Computed values

* Sc6PSe3S2 [C2/m]: DFT-r2SCAN imaginary part of the interband dielectric function at 3 eV 3.1, imaginary part of the interband dielectric function at 5 eV 8.3